Calculated properties

Q: What does r²SCAN+rVV10 give for the initially bare amorphous InGaZnO4 surface at an adsorbed HCl coverage of 3.4 nm⁻² (1.16 nm² cell) (remark: a rebuilt layer, which a real surface needn't reach; from a provisional projection; one patch of a glass that a learned potential made)?
A: The mean ICOHP in the starting surface of the indium–oxygen back bonds that remain intact, surface In subsequently bonded to 1 added Cl is -4.43 eV and the ⟨ICOHP⟩ of intact In–O backbonds, after modification, surface In with 1 added Cl is -3.67 eV.

Task: estimate the r²SCAN+rVV10 result for the SrO-terminated (001) surface of tetragonal SrTiO3, bare before adsorbing 0.8 HF per nm² (1.21 nm² cell) (remark: from a provisional projection).
Answer: mean ICOHP in the starting surface of the strontium–oxygen back bonds that remain intact, surface Sr subsequently bonded to 1 added F -0.64 eV and ⟨ICOHP⟩ of intact Sr–O backbonds, after modification, surface Sr with 1 added F -0.53 eV